## a-InGaZnO4 (low density, 5.24 g/cc), Ga atom (bonded to 4 O at 1.82 to 1.89 Å), defect-free, quenched sample 5
r2SCAN with semicore states results
remark: such values missed their lab check; a learned potential made the glass
quadrupole coupling C_Q of ⁷¹Ga: 11.9 MHz

## a-InZnO (In:Zn = 1:2), In atom (neighbours O at 2.09, 2.13, 2.15, 2.20 and 2.22 Å; nearest metal Zn at 2.95 Å; 4.9 Å from the defect) at an O vacancy (charge +1; the missing O was bonded to 2 In and 2 Zn; nearest metals In at 2.0 Å, Zn at 2.1 Å, In at 2.2 Å, Zn at 2.9 Å and Zn at 3.5 Å)
HSE06 on r2SCAN geometries results
remark: a learned potential made the glass; it may ionize in a larger cell; this form is never the stable one in HSE06
net s spin on the atom (in its PAW sphere): 0.004 electrons
net p spin on the atom (in its PAW sphere): 0.001 electrons
net d spin on the atom (in its PAW sphere): 0.000 electrons

## the gas-phase ligand exchange SnCl4 + AlI3 → SnCl3I + AlClI2
ωB97X-D3(BJ) results
Sn-I distance (new bond in the first product): 2.59 Å
Sn-I Mayer bond order (new bond in the first product): 1.11
Hirshfeld charge on the Sn in the first product: 0.49 e

## β-Si3N4 in P63/m, Mg on Si's site next to a vacancy of N, on the N site with 3 Si neighbours at a mean 1.73 Å, net spin 0 μB at charge +1 and 1 μB at charge 0
r2SCAN + one-dimensional multiphonon theory with HSE06 coupling results
remark: a lower electronic state was found; one charge is never the lowest (negative U); the carrier changes its orbital on the way; other routes probably dominate; such values missed their lab check badly, and real capture can be far faster
direct multiphonon capture cross-section at 300 K (hole capture at charge 0): 8.1e-18 cm²

## Al/1H-NbS2 free-standing monolayer with one S2 double vacancy, both S atoms of a column removed (one Al atom), where it lands, in a periodic sheet of 46 atoms
rev-vdW-DF2 results
work function (on the atom's side): 5.74 eV

## O⁺ fragment ion production via e⁻ + WO(OH)2 → W(OH)2 + O⁺ + 2e⁻ in the gas phase
PBE0-D3(BJ)//ωB97X-D3(BJ) results
remark: not checked against measurements; a ground state's spin is unsure
thermochemical threshold energy at 0 K: 21.33 eV

## Pca2_1 HfO2 (101) slab in vacuum (6 cation layers), polar axis c, bare
r2SCAN+rVV10 results
remark: not checked against measurements; it may have no barrier to the lower form; only metastable
vacuum level at the polarization's positive face minus that at its negative face: -2.09 eV

## substitutional F at the O site in a-InGaZnO with In:Ga:Zn = 1:4:1, Fermi level at the conduction band minimum, against ½F2 and ½O2
HISS results
remark: a learned potential made the glass; not checked against measurements
standard deviation over sites of the formation energy (charge +1): 0.49 eV

## gas-phase reaction CH2Br2 → CH2Br + Br
r2SCAN-D4//PBE0-D3(BJ) results
bond dissociation enthalpy at 298 K: 256.3 kJ/mol

## MoO2(NH2)Br* dissociation to MoO2(NH)Br* and H* on the Mo/N termination of β-Mo2N(001)
RPBE//rev-vdW-DF2 results
remark: this method puts whole depositions too far uphill; the program warned about an electronic state
reaction energy (each species adsorbed separately): 0.53 eV

## monoclinic hafnium zirconium oxide HfZrO4 in Pc, complex of an interstitial H atom and an O monovacancy (H_i–V_O), polar orthorhombic phase, Hf and Zr in alternate (001) planes, charge -3, on the O site with 2 Zr at 2.04 to 2.16 Å and 1 Hf at 2.13 Å, atom: Hf with 1 H at 2.04 Å and 6 O at 2.04 to 2.22 Å, 2.0 Å from the defect
DFT (r2SCAN) results
Bader charge of Hf (ground state): 2.58 e
change in the Bader charge of Hf (from the perfect crystal): -0.08 e

## 2×1-reconstructed (100) face of silicon with each row consisting of identically oriented OH–Si–Si–H dimers, band of the Si-O stretch of OH bonded to Hf and Si (one mode per cell) at the reacting site after the step O-H* + HfCl4 → O-HfCl3* + HCl, 1.2 nm² cell
DFT (PBEsol) results
remark: not checked against measurements; the product may have lower forms; rough, from few k-points
infrared intensity (per cell, summed over both in-plane directions): 150 km/mol